## Ga2Rb2Br5Cl in P1
r2SCAN+D3(BJ)-ATM results
remark: doubtful: it includes the strain energy of another functional's geometry
formation energy referenced to the C2/m phases of RbGaCl3 and RbGaBr3: 0.330 meV/atom